Calculated properties

Within LAK on r²SCAN geometries, an In atom (bonded to 6 O; to 5 O without the defect; 2.62 Å from the defect) at interstitial H (charge +1; as a hydroxyl; nearest metals In at 2.6 Å, In at 2.7 Å, In at 2.7 Å, In at 2.8 Å and In at 2.8 Å) in amorphous In-Zn-O with In:Zn = 5:1 (remark: such values missed their lab check, which had only other elements; a learned potential made the glass) is found to have an indium-115 quadrupolar coupling C_Q of -193 MHz. Within RPBE//rev-vdW-DF2, the reaction SiCl3F* → SiCl2F* + Cl* on Si/Ti-terminated Ti5Si3(0001) (remark: not checked against measurements; the program warned about an electronic state) is found to have a reaction energy for separately adsorbed reactants and products of -1.88 eV. Within transition-state theory on r²SCAN+rVV10, the ligand transfer F* + SiHCl(CH3)2 → Cl* + SiHF(CH3)2, which hands Cl to a top Ca atom (originally bonded to 7 F) on CaF2(111) (1.52 nm² cell) (remark: this method missed its lab check on barriers; a barrierless path may exist; a lower path may exist) is found to have a log10 of the rate per vacant site in s⁻¹ for barrier crossing from the gas phase, 1 Torr and 150 °C of -2.3, a log10 of the rate per vacant site in s⁻¹ for barrier crossing from the gas phase, 1 Torr and 250 °C of -1.8, a log10 of the rate per vacant site in s⁻¹ for barrier crossing from the gas phase, 1 Torr and 350 °C of -1.4, a log10 of the first-order rate constant in s⁻¹ for reaction of the adsorbed reactant at 150 °C of 4.7, a log10 of the first-order rate constant in s⁻¹ for reaction of the adsorbed reactant at 250 °C of 6.0 and a log10 of the first-order rate constant in s⁻¹ for reaction of the adsorbed reactant at 350 °C of 6.9. Within r2SCAN, Cl on O's site next to Mg on Zr's site in monoclinic ZrO2 in P21/c (in its lowest form at each charge) (remark: not checked against measurements) is found to have a relaxation volume at charge -2, Fermi level at the top of the valence band of 10.5 Å3 and a relaxation volume in charge state -2 with the Fermi level at the conduction band minimum of 10.2 Å3. Within binary-encounter-Bethe (BEB) theory on Hartree-Fock orbitals with an ωB97M-V threshold, gaseous Fe(OH)(Me-amd) (name: (N,N'-dimethylacetamidinato)(hydroxo)iron) (remark: not checked against measurements) is found to have a Maxwellian EII rate coefficient at kT_e = 2 eV of 4.8e-16 m³/s, a Maxwellian EII rate coefficient at kT_e = 3 eV of 3.4e-15 m³/s and a Maxwellian EII rate coefficient at kT_e = 5 eV of 2.1e-14 m³/s. A Si dangling bond (backed by two Si and one Ge, a centre of the Pb family) with added CH3 near the interface of SiO$_{2}$ on strained Si$_{0.75}$Ge$_{0.25}$(001), lattice-matched in-plane to Si (0.9 Å from interface 1 on the Si$_{0.75}$Ge$_{0.25}$ side) was studied in r2SCAN (remark: one site in one model; the site was built around H, so may be tight; a lower structure may be missing; its depth differs with its charge; not checked against measurements), where its binding energy (positive if bound) relative to a free CH$_{3}$ radical, charge 0 before and after equals 2.93 eV, its CH$_{3}$ removal energy to a free CH$_{3}$ radical with E$_{F}$ at the Si$_{0.75}$Ge$_{0.25}$ valence-band maximum equals 2.93 eV, its CH$_{3}$ binding energy vs. the free radical, positive when bound, E$_{F}$ at Si$_{0.75}$Ge$_{0.25}$ mid-gap equals 2.93 eV and its binding energy (bound if positive) w.r.t. the free CH$_{3}$ radical, n-type limit with E$_{F}$ at the CBM of Si$_{0.75}$Ge$_{0.25}$ equals 2.70 eV. Within r2SCAN, V_O+S near the interface of the HfO$_{2}$/SiO$_{2}$/Si(001) stack (0.1 Å from the upper (001) face of Si, interface 1, into amorphous SiO$_{2}$) (remark: one site in one model; a metastable level in HSE06; the defect moves or rebonds away from this site; includes a wider rearrangement of the stack; the same calculation in HSE06 missed its lab check) is found to have an E$_{t}$ − E$_{v}$ (+2/+1), Si of 0.04 eV. Within HSE06, a Rh dopant on a Ti site in cubic strontium titanium oxide in Pm$\bar{3}$m is found to have a distance between Rh and its nearest neighbor O in the -1 charge state of 2.00 angstrom and a rhodium displacement from the lattice site in the -1 charge state of 0.00 angstrom. the reaction AlH3(N(CH3)3)* → AlH3* + N(CH3)3* on Ru(0001) precovered with 1.3 hfac per nm² (1.59 nm² cell, hfac: hexafluoroacetylacetonate) was studied in rev-vdW-DF2 (remark: this method missed its lab check on clean surfaces' barriers), where its E$_{TS}$ relative to the gas-phase reactant equals -2.73 eV. A pair made of a Si monovacancy and interstitial C in orthorhombic palladium monosilicide (PdSi) in Pnma was studied in PBEsol + defect scattering theory (remark: not checked against measurements; another form may be the real one; only metastable, as the same atoms are lower as a pair), where its orientationally averaged specific residual resistivity (dilute limit) equals 34.5 μΩ cm per at.%. Within r2SCAN, layered hexagonal AlN alloyed with In and Y (4.17% and 4.17% of the cation sublattice, respectively), flat layers imposed (zero pressure, one Al$_{44}$In$_{2}$Y$_{2}$N$_{48}$ SQS) (remark: not checked against measurements) is found to have an energy difference from the wurtzite phase, E − E$_{wurtzite}$ of 248.8 meV per formula unit. Within rev-vdW-DF2 on r²SCAN+rVV10 geometries, the reaction Ta-N + H2S → Ta-SH + H-N of one molecule with one Ta-N bond in non-crystalline Ta$_{3}$N$_{5}$ (average of 2 typical bonds) (remark: the same calculation in r2SCAN+rVV10 missed its lab check on reaction energies; a learned potential made the glass; the search is unsure in glasses with a metal; many such bonds gave no path; at some sites the attacked bond doesn't fully break; at some sites it includes a lasting rearrangement of the glass) is found to have an energy change on reaction, starting from the free gas and the gas-free glass (negative when favoured) of 0.64 eV. interstitial H near the interface of SiO2 on relaxed Si0.25Ge0.75(001) (0.6 Å deep in Si$_{0.25}$Ge$_{0.75}$ from interface 2, bonded to 2 Si in the +1 charge state and to 1 Si in the -1 state) was studied in HSE06 (remark: one site in one model; a metastable level; its rebonding leaves an atom further out short of a bond; this method missed its lab check), where its (+1/0) charge transition level above the VBM of Si$_{0.25}$Ge$_{0.75}$ equals 0.55 eV, its trap depth below the Si$_{0.25}$Ge$_{0.75}$ conduction band edge, +1/0 transition equals 0.28 eV, its trap energy E$_{T}$ − E$_{V}$ for the +1/0 transition, with respect to the a-SiO$_{2}$ valence band equals 4.93 eV and its (+1/0) charge transition level below the CBM of amorphous SiO$_{2}$ equals 2.54 eV. Within rev-vdW-DF2, the transition state for H diffusion into Si-terminated Mo$_{3}$Si(110) (the least strongly bound of 10.3 H/nm² adsorbed atoms (7 per cell), the others staying on the surface, on the path between its preferred site in the top 2.15 Å and its preferred site 2.15 to 4.3 Å below the surface) is found to have a H height above the topmost atoms of the clean surface of -2.75 angstrom, a closest hydrogen–silicon contact distance of 1.68 angstrom, a closest hydrogen–molybdenum contact distance of 1.74 angstrom, a distance from H to its nearest H neighbor in the adlayer of 4.13 angstrom and a partial charge on H from Bader analysis of -0.59 e. Within RPBE//r²SCAN+rVV10, the removal of one surface atom as CO(g) on diamond(111), with one H on each top C atom, after adsorbing 1.1 O per nm² (cell area 0.88 nm²) (remark: not checked against measurements; an upper bound) is found to have a ΔE$_{removal}$ at the most favorable site found, with any ligands drawn from the surface of 4.03 eV. The close-packed ledge of type B (triangular microfacet) on the (111) surface, Ti-terminated, of cubic titanium mononitride (TiN) in Fm$\bar{3}$m (unreconstructed monolayer-high step on vicinal (331) with 6.0 Å wide terraces, second most favorable edge termination in PBEsol at the midpoint of the chemical potential range, 2-fold Ti as its least coordinated atom, N-deficient by 0.33 atoms per step repeat compared with bulk plus terraces, at the 4-fold coordinated Ti atom with a 2.53 Å bond cutoff) was studied in PBEsol, where its outward relaxation perpendicular to the vicinal surface relative to the bulk-terminated position equals -0.12 angstrom, its mean signed deviation of bond lengths from their bulk values equals -1.7 % and its centre of the occupied d band (ε$_{d}$ − E$_{F}$) equals -2.79 eV. Within RPBE on r²SCAN geometries, Y migration by the vacancy mechanism in Ru2Al3 in I4/mmm (on Al's site, paired with a vacancy of Al) (remark: not checked against measurements) is found to have an impurity–vacancy binding energy (positive if attractive) of 0.34 eV. single-layer CuScP$_{2}$Se$_{6}$ with the CuInP$_{2}$S$_{6}$ structure (undisplaced configuration, polar-phase lattice constants) was studied in PBEsol (remark: not checked against measurements), where its total energy minus that of the polar form equals 8.15 meV per 10-atom cell. the second transition state in the aqueous cleavage of the Si-Si bond of Si(OH)F-Si on an edge of a ten-atom cage cut from silicon and capped with H, as on a (100) face (a cluster model of silicon) by HF with H3O⁺ (3 further explicit waters, etchant at 1 mol/L, its parts already together, associative path; at this point: Si-Si breaks and H transfer) was studied in B3LYP-D4/C-PCM, where its r(Si–Si_leaving) equals 3.513 angstrom and its imaginary-mode frequency ν$_{i}$ (magnitude) equals 53 1/cm. Within G₀W₀@r²SCAN + r²SCAN relaxation energies, an Au dopant on a Ti site in rhombohedral PZT 50/50 (Pb$_{2}$ZrTiO$_{6}$) in R3m (remark: spin-orbit coupling matters here, and is left out; less sure for a partly filled d or f shell; a charge may not be stable; the host's gap is unsure; not converged with the cell's size; not checked against measurements) is found to have a (0/-1) CTL above the VBM of 1.36 eV. N on S's site in Ge4Se3S in P-1 (an ordered alloy) was studied in HSE06 (remark: this charge state isn't settled), where its distance between N and its nearest neighbor Ge in the +1 charge state equals 1.86 angstrom and its nitrogen displacement from the lattice site in the +1 charge state equals 0.47 angstrom. the decomposition of CH$_{3}$CH(CH$_{3}$)OH* into CH$_{3}$CH(CH$_{3}$)O* and H* over Ir(111) with MeCp preadsorbed at 1.9 × 10¹⁴ cm⁻² (A = 1.61 nm²) was studied in optB88-vdW//rev-vdW-DF2 (remark: the same calculation in rev-vdW-DF2 missed its lab check on clean surfaces' barriers; it binds differently on the clean surface; the clean surface's cell may differ in width), where its coverage-induced shift of the transition-state energy from its clean-surface value, both relative to the gas phase equals 0.02 eV. Within rev-vdW-DF2, the band of the Cu-O stretch of O bonded to three Cu and Hf (mixed with the symmetric Hf-O stretch of O bonded to three Cu and Hf; the higher in wavenumber of 2 such; one mode per cell) at the reacting site after the step HfCl4 → HfCl3* + Cl* on bare Cu2O(111) (1.2 nm² cell) (remark: such values missed their lab check in r2SCAN+rVV10; another termination may be more stable; the product may have lower forms) is found to have an ω$_{harm}$ of 712 1/cm. An O atom (bonded to 3 In; 3.18 Å from the defect) at an O vacancy (charge 0; the missing O was bonded to 4 In; nearest metals In at 1.8 Å, In at 1.9 Å, In at 2.2 Å, In at 2.9 Å and In at 3.5 Å) in amorphous In$_{2}$O$_{3}$ (a-In$_{2}$O$_{3}$) was studied in LAK on r²SCAN geometries (remark: such values missed their lab check; a learned potential made the glass; it may ionize in a larger cell), where its nuclear quadrupole coupling constant C_Q of ¹⁷O equals 4.96 MHz. a single Ni adatom on Ta(110) under 1.5% of biaxial compression was studied in transition-state theory on RPBE with r²SCAN+rVV10's prefactor (remark: not checked against measurements), where its Γ$_{hop}$ per path in the easiest direction at 25 °C equals 50000 s⁻¹, its Γ$_{hop}$ per path in the easiest direction at 100 °C equals 1.7e+06 s⁻¹, its Γ$_{hop}$ per path in the easiest direction at 250 °C equals 9e+07 s⁻¹ and its Γ$_{hop}$ per path in the easiest direction at 400 °C equals 8.2e+08 s⁻¹. Within LAK with a full core hole on r²SCAN geometries, an O atom (neighbours In at 2.15 Å (which has 6 O), In at 2.18 Å (6 O), In at 2.22 Å (6 O), In at 2.28 Å (5 O)) in amorphous In-Ga-Zn oxide (In:Ga:Zn = 2:1:3) (defect-free, quenched sample 3, 1 eV broadening, energy scale calibrated to ZnO's measured peak) (remark: such values missed their lab check; a learned potential made the glass) is found to have a leading-edge position of the O K-edge XAS at σ$_{abs}$ = 0.25 Mb of 531.66 eV, a centre of gravity of the oxygen K-edge X-ray absorption spectrum over 528–548 eV of 538.38 eV, an O K-edge XANES peak energy (peak 1 of 5) of 533.1 eV, an O K-edge absorption peak energy (2nd of 5 peaks) of 535.2 eV, an O K-edge XAS peak energy E$_{peak}$ (3rd of 5) of 537.9 eV and an energy position of peak 4 of 5 in the O K-edge X-ray absorption near-edge structure of 540.2 eV. Vacancy-assisted La migration in hexagonal hafnium (Hf) in P6$_{3}$/mmc (substitutional on the Hf site, paired with V_Hf) was studied in PBEsol on r²SCAN geometries (remark: the same calculation in r2SCAN missed its lab check on differences between solutes), where its diffusion activation energy at the equilibrium vacancy concentration equals 2.98 eV and its activation energy of diffusion at a fixed vacancy concentration equals 0.63 eV. a free-standing (100) film of 6 cation layers cut from polar orthorhombic (Pca21) Hf0.5Zr0.5O2 (polar axis c, Hf and Zr in alternate planes, 1×2 cell, bare, doped with 1 Mg for Hf and 1 O vacancy per 51 Å² cell, dopants in the outermost cation layer at the face with the lower vacuum level before doping) was studied in PBEsol on r²SCAN+rVV10 geometries (remark: the same calculation in r2SCAN+rVV10 missed its lab check; the doped film is only metastable with the dopants in the middle; includes a rearrangement of a face with the dopants in the middle), where its Mg segregation energy relative to the central layer of the film, negative for favorable segregation equals -1.218 eV per Mg. Within r2SCAN, the V_Ti–He complex in hexagonal Ti$_{2}$AlC (titanium aluminum carbide) in P6$_{3}$/mmc (He adjacent to 3 Ti, after one Al hops from its regular site into the Ti vacancy) is found to have a q$_{Bader}$(He) of -0.09 e and a V$_{Bader}$(He) of 6.9 Å3. the gas-phase reaction TaMe5 + H2S → TaMe4(SH) + CH4 was studied in PBE0-D3(BJ) (remark: not checked against measurements), where its reaction entropy at 298 K and 1 bar equals -5 J/(mol K). The band of the Si-H stretch of SiH bonded to three Si (6 modes per cell) at the reacting site before the step Si-H* + Ru(EtCp)(dmpd) → Si-Ru(EtCp)* + Hdmpd (dmpd = 2,4-dimethylpentadienyl) on H-terminated Si(100)-(2×1) (one H per dimer atom) (simulation cell of 1.2 nm²) was studied in PBEsol (remark: not checked against measurements), where its out-of-plane IR intensity per cell equals 82 km/mol. Interstitial As in stibnite (antimony(III) sulfide) (atoms exchanged with reservoirs of the pure elements) was studied in rev-vdW-DF2 with HSE06 band edges (remark: a lower state may be missing; not checked against measurements), where its formation energy (E$_{F}$ = E$_{g}$/2) equals 1.25 eV and its favored charge state for the Fermi level at the gap center equals 1 e.